clean (0001) facet of Ru, reaction Ru(tmm)(CO)3 → Ru(tmm)(CO)2* + CO* (Ru(tmm)(CO)3 = tricarbonyl(trimethylenemethane)ruthenium) at a full inhibitor layer of 1-hexene (bound by BuCHCH2 → C6H11* + ½ H2; 4.4 per nm²), less one molecule per cell,, 1.57 nm² slab cell, gas phase at 10 Pa
functional: transition-state theory on r2SCAN+rVV10
remark: not checked against measurements; from a constrained structure, not a true saddle; other bonds change too; the inhibitors move aside, over an unknown barrier; the top may be a constrained point on the way into the layer; the top may be too high; with estimated vibrations
log10 of the net turnover frequency in s⁻¹ at 150 °C, neglecting competing reactions: -7.0
log10 of the net turnover frequency in s⁻¹ at 250 °C, neglecting competing reactions: -5.8
log10 of the net turnover frequency in s⁻¹ at 350 °C, neglecting competing reactions: -5.0

pristine (100) surface of TiN, reaction [C6H6N]* + InMe3 → Me* + [C6H6N]InMe2* (InMe3 = trimethylindium) at a full inhibitor layer of aniline (bound by aniline → C6H6N* + ½ H2; 4.5 per nm²), less one molecule per cell,, 1.78 nm² slab cell, gas phase at 10 Pa
functional: transition-state theory on r2SCAN+rVV10
remark: not checked against measurements; the product can fall back, so it assumes a further step that takes 1 s; with estimated vibrations
log10 of the net turnover frequency in s⁻¹ at 150 °C, neglecting competing reactions: -7.2
log10 of the net turnover frequency in s⁻¹ at 250 °C, neglecting competing reactions: -8.6
log10 of the net turnover frequency in s⁻¹ at 350 °C, neglecting competing reactions: -9.5

a-HfO2 with a surface OH coverage of 6.7 per nm², reaction O-H* + ZrCp(NMe2)3 → O-Zr(C5H5)(NMe2)2* + HNMe2 (ZrCp(NMe2)3 = (cyclopentadienyl)tris(dimethylamido)zirconium) at a full inhibitor layer of (dimethylamino)trimethylsilane (bound by SiMe3(NMe2) + H* → SiC3H9* + C2H7N; 2.5 per nm²), less one molecule per cell,, 1.19 nm² slab cell, gas phase at 10 Pa
functional: transition-state theory on HSE06-D3(BJ)//r2SCAN+rVV10
remark: not checked against measurements; a higher saddle may lie on the way; an unconfirmed saddle; one patch of a glass that a learned potential made; the separated products may be too high; with estimated vibrations
log10 of the net turnover frequency in s⁻¹ at 150 °C, neglecting competing reactions: 0.8
log10 of the net turnover frequency in s⁻¹ at 250 °C, neglecting competing reactions: -0.4
log10 of the net turnover frequency in s⁻¹ at 350 °C, neglecting competing reactions: -1.3

clean (111) facet of Cu, reaction Ru(EtCp)(NC4H4) → Ru(EtCp)* + NC4H4* (Ru(EtCp)(NC4H4) = (ethylcyclopentadienyl)(pyrrolyl)ruthenium) at a full inhibitor layer of aniline (bound by aniline → C6H6N* + ½ H2; 5.4 per nm²), less one molecule per cell,, 1.48 nm² slab cell, gas phase at 10 Pa
functional: transition-state theory on r2SCAN+rVV10
remark: not checked against measurements; a higher saddle may lie on the way; a surface atom is drawn up, over an unknown barrier; from a constrained structure, not a true saddle; the product can fall back, so it assumes a further step that takes 1 s; with estimated vibrations
log10 of the net turnover frequency in s⁻¹ at 150 °C, neglecting competing reactions: -28.1
log10 of the net turnover frequency in s⁻¹ at 250 °C, neglecting competing reactions: -24.2
log10 of the net turnover frequency in s⁻¹ at 350 °C, neglecting competing reactions: -22.3

a-SiO2 with a surface OH coverage of 4.1 per nm², reaction C2H6ClSi* + H2 → C2H7ClSi + H* at a full inhibitor layer of dichlorodimethylsilane (bound by SiMe2Cl2 + H* → SiC2H6Cl* + HCl; 2.8 per nm²), 1.45 nm² slab cell, gas phase at 10 Pa
functional: transition-state theory on ωB97M-V//r2SCAN+rVV10
remark: r2SCAN+rVV10 missed its lab check on layers' densities and losses; one patch of a glass that a learned potential made; the loss may only thin the layer; the slab has a lower form
log10 of the net turnover frequency in s⁻¹ at 150 °C, neglecting competing reactions: -29.4
log10 of the net turnover frequency in s⁻¹ at 250 °C, neglecting competing reactions: -23.4
log10 of the net turnover frequency in s⁻¹ at 350 °C, neglecting competing reactions: -19.3
log10 of the net turnover frequency in s⁻¹ at 450 °C, neglecting competing reactions: -16.3

clean (110) facet of W, reaction C2F3O* + H2O → C2HF3O + OH* at a full inhibitor layer of CF3COOH (bound by CF3COOH → C2OF3* + O* + ½ H2; 3.4 per nm²), 1.48 nm² slab cell, gas phase at 10 Pa
functional: transition-state theory on optB88-vdW//r2SCAN+rVV10
remark: r2SCAN+rVV10 missed its lab check on layers' densities and losses; the loss may only thin the layer
log10 of the net turnover frequency in s⁻¹ at 150 °C, neglecting competing reactions: -1.0
log10 of the net turnover frequency in s⁻¹ at 250 °C, neglecting competing reactions: -0.2
log10 of the net turnover frequency in s⁻¹ at 350 °C, neglecting competing reactions: -0.1
log10 of the net turnover frequency in s⁻¹ at 450 °C, neglecting competing reactions: -0.1